DFT results

1. NaHgSc2Te4 (space group P4/mmm): r2SCAN density of states within about 0.2 eV of the Fermi energy 0.299 states/eV per atom
2. Zr2Ir (space group I4/mcm), (001) in-plane biaxial strain of -0.5%: PBEsol density of states within about 0.2 eV of the Fermi energy 1.153 states/eV per atom, E_strain 0.938 meV per atom, mean in-plane stress (negative in compression) -1.524 GPa
3. niobium nitride (space group P63mc): PBEsol density of states within about 0.2 eV of the Fermi energy 0.294 states/eV per atom, ⟨vF⟩ 3.337 10⁵ m/s, total energy with respect to the NaCl-type structure 284.1 meV per atom
4. TiZrN2 (space group P-6m2): PBEsol density of states within about 0.2 eV of the Fermi energy 0.273 states/eV per atom
5. SmKO2 (space group P63/mmc): PBEsol density of states within about 0.2 eV of the Fermi energy 1.491 states/eV per atom, spin polarisation near the Fermi level 95.58 %, maximum site-projected spin moment 4.992 μB
6. Ag3In4 (space group I4/mmm), -3% biaxial strain in the (001) plane: LDA density of states within about 0.2 eV of the Fermi energy 0.325 states/eV per atom, E_strain 11.93 meV per atom, mean in-plane stress (negative in compression) -3.289 GPa
7. CoNiCuAl3 (space group Amm2), [100]–[001] shear strain: +4.5%: optB88-vdW density of states within about 0.2 eV of the Fermi energy 0.418 states/eV per atom
8. iridium: PBEsol density of states within about 0.2 eV of the Fermi energy 0.890 states/eV per atom, ⟨vF⟩ 8.073 10⁵ m/s, G_VRH 243.9 GPa, E_VRH 604.9 GPa, elastic modulus C11 643.0 GPa, elastic modulus C12 260.3 GPa [experiment: shear modulus = 210 GPa (fcc, 293 K), Young's modulus = 520 GPa (polycrystal, annealed), C11 = 580 GPa (fcc, 298 K), C12 = 242 GPa (single crystal, 300 K)]